Task: estimate the r2SCAN+rVV10 result for an isolated Pt atom adsorbed on 1L-MoS2 at +1.5% biaxial strain.
Answer: distance to the nearest S atom (at its lowest site) 2.29 Å, height above the clean surface's outermost atom (at its lowest site) 1.19 Å, Bader charge (at its lowest site) 0.09 e and magnitude of its Hirshfeld spin moment (at its lowest site) 0.00 μB